Calculated properties

## LiZn2AlS4 (I-42m)
r²SCAN results
calculated E_gap: 3.50 eV

## PbPtBr6 (I-4)
HSE results
calculated min. direct gap: 2.17 eV

## Li8Al3As (I-4m2)
GGA-PBE results
net magnetization: 0.00 μB/atom

## Cs2HBr (P4/mmm)
G0W0 with the Bethe-Salpeter equation (from r2SCAN) results
remark: estimated for the indirect exciton, with the direct one at 5.03 eV
calculated optical band gap (G0W0-BSE): 4.62 eV

## Hf4FeP (P4/mcc)
r²SCAN results
maximum local magnetic moment: 1.98 μB
magnetic polarization J: 0.09 T
abs((N_↑ − N_↓)/(N_↑ + N_↓)) at EF: 8 %
energy advantage of parallel spin alignment over the best alternative arrangement: 13 meV per magnetic atom

## Rb2PH2 (Cm)
r²SCAN results
enthalpy of formation: -0.35 eV per atom

## Na2AgF4 (P21/c)
r²SCAN results
mass per unit volume: 4.03 g/cm³
formation energy ΔEcp relative to the most competing phases: -12 meV atom⁻¹
cohesive energy (E_coh): 3.49 eV per atom

## PdBr2 (Pnnm)
r2SCAN+rVV10 results
mass per unit volume: 5.59 g/cm³
formation energy ΔEcp relative to the most competing phases: 30 meV atom⁻¹
cohesive energy (E_coh): 2.84 eV per atom
experiment: PdBr2 (P21/c): density = 5.17 g/cm³ (289 K), cohesive energy = 2.47 eV per atom (heats of formation)

## Tl2WO4 (C2)
GGA-PBE results
mass per unit volume: 7.20 g/cm³
formation energy ΔEcp relative to the most competing phases: -170 meV atom⁻¹
cohesive energy (E_coh): 5.22 eV per atom
experiment: Tl2WO4 (hexagonal): density = 7.854 g/cm³

## C4H8S2Br2 (C2)
r2SCAN+D4 results
net magnetization: 0.00 μB/atom

## NiMnF6 (R-3)
r2SCAN+rVV10 results
enthalpy of formation: -2.56 eV per atom

## MnFeO2 (P-4m2)
r2SCAN+U results
mass per unit volume: 4.70 g/cm³
formation energy ΔEcp relative to the most competing phases: 52 meV atom⁻¹

## MgTiN2 (R-3m)
r²SCAN results
mass per unit volume: 4.26 g/cm³
cohesive energy (E_coh): 5.56 eV per atom

## Y2HfO5 (Cm)
HSE results
volume: 13.4 Å³ per atom

## Dy3ScS6 (R3)
r²SCAN results
volume: 24.1 Å³ per atom

## RbSnCl3 (P6_3mc), NM calculation
r²SCAN results
mass per unit volume: 1.94 g/cm³
cohesive energy (E_coh): 3.15 eV per atom

## CaZrGeO5 (P-1)
r²SCAN results
volume: 13.3 Å³ per atom

## NaBiO2 (C2/c)
HSE results
enthalpy of formation: -1.31 eV per atom

## Li2B3N3Se (P321)
r²SCAN results
enthalpy of formation: -1.32 eV per atom

## MnReF6 (C2/m)
r2SCAN+U results
volume: 15.3 Å³ per atom

## TaNiPt2 (I4/mmm)
r²SCAN results
net magnetization: 0.00 μB/atom

## Bi2MnO3F3 (P2_1)
r2SCAN+rVV10 results
mass per unit volume: 8.00 g/cm³

## GeO2 (P-31m)
rev-vdW-DF2 results
enthalpy of formation: -1.61 eV per atom
experiment: GeO2 (phase not stated): formation enthalpy = -128.1 kcal/mol, or -1.852 eV/atom (298 K, apparently amorphous form, combustion calorimetry)

## CsNaFe2O4 (P21), transition: Néel
r2SCAN fit to orders, Monte Carlo results
T_N from exchange constants fitted to spin-configuration energies: 1144 K